| Crystal | Symmetry | Theory | Result |
|---|---|---|---|
| monoclinic Sr$_2$GeO$_4$ | P2$_1$/c | r²SCAN | Fröhlich coupling constant α$_e$ 2.5 |
| wurtzite MgTe | P63mc | r²SCAN | Frohlich parameter (hole) 1.3; Fröhlich coupling constant α$_e$ 0.54 |
| cubic CaF$_2$ | Fm-3m | r²SCAN | Frohlich parameter (hole) 7.9; Fröhlich coupling constant α$_e$ 3.5 |
| tetragonal ordered MgTe$_{0.5}$S$_{0.5}$ | I-42d | r²SCAN | Frohlich parameter (hole) 2.5; Fröhlich coupling constant α$_e$ 0.67 |
| trigonal WSeS | P-3m1 | r²SCAN | Frohlich parameter (hole) 0.014; Fröhlich coupling constant α$_e$ 0.012 |
| tetragonal ordered InAs$_{0.5}$P$_{0.5}$ | I-42d | r²SCAN | Frohlich parameter (hole) 0.25; Fröhlich coupling constant α$_e$ 0.079 |
| chalcopyrite Ga$_{0.5}$Al$_{0.5}$As | I-42d | r²SCAN | Frohlich parameter (hole) 0.23; Fröhlich coupling constant α$_e$ 0.16 |
| hexagonal Al$_4$SiC$_4$ | P6$_3$mc | r²SCAN | Frohlich parameter (hole) 1.7; Fröhlich coupling constant α$_e$ 0.53 |